Si0.5Ge0.5(100)(2×1) with two Cl per dimer (one on each atom), etch step (*Ge)(*Si)(*SiCl)GeCl + HCl(g) → (*Si)(*SiCl)GeCl2 + *GeH (HCl breaking the Ge-Ge back bond), at the Ge that starts bonded to Cl at 2.16, Si at 2.40, Si at 2.47 and Ge at 2.44 Å, whose 2.44 Å bond breaks, 1.22 nm² cell
functional: transition-state theory on r2SCAN+rVV10
remark: this method missed its lab check on barriers; a lower path may exist; one random arrangement of the alloy
log10(r/s⁻¹) for barrier crossing per vacant site from the gas at 1 Torr and 25 °C: -25.3
log10(r/s⁻¹) for barrier crossing per vacant site from the gas at 1 Torr and 250 °C: -13.3
log10(r/s⁻¹) for barrier crossing per vacant site from the gas at 1 Torr and 600 °C: -6.8
log10 of the elementary-step rate constant in s⁻¹ from the adsorbed state at T = 25 °C: -19.0
log10 of the elementary-step rate constant in s⁻¹ from the adsorbed state at T = 250 °C: -6.1

AlH(CH3)2* dissociation to AlH(CH3)* and CH3* on Al–Sc-terminated Al3Sc(111) with an adlayer of 16.4 Al atoms nm⁻², simulation cell of 1.16 nm² in the surface plane
functional: optB88-vdW//rev-vdW-DF2
remark: the same calculation in rev-vdW-DF2 missed its lab check on clean surfaces' barriers; the surface itself rearranges; counts from the reactant's rearranged layer
apparent activation energy relative to the gas-phase reactant: -1.07 eV
transition-state destabilization relative to the clean surface, both energies referenced to the gas (positive = less stable): 0.10 eV

Mo(NMe2)4 adsorbed on Mo(110), with half a layer of O in threefold hollows (2×1), 0.89 intact molecules per nm²
functional: r2SCAN+rVV10
remark: not checked against measurements
energy of adsorption, negative when adsorption is favorable: -2.79 eV

amorphous Si3N4 with 4.3 NH2 and 4.3 NH per nm², reaction MoO2Br2 → MoO2Br2* (in which the surface's Si-N bond parts) at a full inhibitor layer of acetic acid (bound by AcOH + NH2* → C2H3O2* + NH3; 4.3 per nm²), 1.16 nm² cell, gas at 10 Pa
functional: transition-state theory on optB88-vdW//r2SCAN+rVV10
remark: not checked against measurements; its edge-sharing tetrahedra may be unusually reactive; one patch of a glass that a learned potential made; the slab has a lower form; with estimated vibrations
Ea(from adsorbed state, 400 °C) in the Arrhenius rate law: 1.07 eV
log10 of the rate constant from the adsorbed state in s⁻¹ at 400 °C: 4.5
log10 of the rate constant of the reverse reaction in s⁻¹ at 400 °C: 3.9
log10 of the forward rate per site in s⁻¹ at 400 °C, ignoring the reverse reaction: -1.6

the gas-phase reaction SiH3(OtBu) → SiH2 + tBuOH
functional: ωB97M-V//PBE0-D3(BJ)
remark: not checked against measurements
reaction enthalpy change, ΔH_rxn (298 K): 306.3 kJ mol⁻¹
free energy change ΔG for the reaction at 298 K, 1 bar: 260 kJ mol⁻¹
free energy change ΔG for the reaction at 500 K, 1 bar: 228 kJ mol⁻¹
free energy change ΔG for the reaction at 700 K, 1 bar: 196 kJ mol⁻¹

α-quartz silica, oxygen-site vacancy complexed with hafnium incorporated on the silicon sublattice (V_O–Hf_Si), charge +1, spin 1/2, about C1 symmetry, nucleus: O with 2 Si at 1.59 to 1.64 Å, 1.59 Å from the atom with the most spin
functional: DD-PBE0 on HSE06 geometries
remark: this charge is never the stable one
isotropic ¹⁷O HFCC: -54.3 MHz
anisotropic ¹⁷O hyperfine coupling constant b (A∥ = a + 2b): -9.61 MHz
¹⁷O quadrupolar coupling constant CQ: -5.19 MHz
integrated spin magnetization in the atom's Voronoi volume: 0.063 electrons

wurtzite aluminum nitride, oxygen interstitial (O_i), +1 charge state with 1 unpaired spin, without phonon-carrier scattering, isotropic average
functional: PBEsol (partly with r2SCAN force constants) + T-matrix and Boltzmann transport
remark: the same calculation in r2SCAN missed its lab check on dopants that give free carriers; the defect's scattering is probably a little low; leaves out scattering by the defect's spin or reorientation
critical defect density nc for a 10% loss of lattice thermal conductivity (LTC) at 300 K: 6.3e+18 per cm³
critical defect density nc for a 50% loss of lattice thermal conductivity (LTC) at 300 K: 1e+20 per cm³

clean amorphous InGaZnO4 surface, O atom (bonded to C and Si, and to Zn of the surface) of intact adsorbed Si(OEt)4, adsorbate coverage of 0.86 per nm²
functional: HSE06 ΔSCF on r2SCAN+rVV10 geometries
remark: its lab check passed, but had no case like this; one small patch, and a learned potential made the glass; at best metastable, as a reacted form is lower
O 1s XPS binding energy referred to the vacuum level of the surface before adsorption and calibrated to a single measured peak: 538.29 eV
O 1s relative binding energy (substrate line set to zero): 2.25 eV

diffusion of the Ni vacancy along the (111) twin boundary in MnP-type NiSi
functional: RPBE
remark: not checked against measurements
migration barrier along [1-10]: 1.58 eV
migration barrier in the plane, perpendicular to [1-10]: 1.58 eV
lowest activation energy for migration along the boundary minus that in the bulk: -0.24 eV
migration barrier in the easiest direction minus the bulk's, plus the segregation energy: -0.54 eV

the gas-phase dissociation ReO3Me⁻ → ReO2Me⁻ + O
functional: ωB97M-V//ωB97X-D3(BJ)
remark: not checked against measurements
0 K dissociation energy: 5.64 eV

SiH3(NMe2) adsorbed on bare NiAl(110), 1.08 intact molecules per nm²
functional: r2SCAN+rVV10
surface deformation energy: 0.53 eV
molecular deformation energy on adsorption: 2.10 eV
interaction energy (E_int) of the distorted fragments, adsorbate and surface: -4.60 eV
nonlocal dispersion contribution to the adsorption energy: -0.47 eV

layered perovskite Sr3Ti2O7 (Ruddlesden-Popper type) with Hf occupying 1 of the Ti sites in every 2 formula units, stress-free, space group C2, the ideal Ruddlesden-Popper cell's axes a ≤ b, single domain at 0 K and fixed strain
functional: r2SCAN+rVV10 with PBEsol's Born charges and ε∞
remark: this method missed its lab check; the cell is polar, so this may be a frozen ferroelectric's response
large-signal εr (E ∥ b, ±1 MV/cm): 99.1
P_ind along b at 1 MV/cm: 8.69 μC cm⁻²
dielectric energy density at an applied field of 1 MV/cm in the b direction: 3.58 J/cm³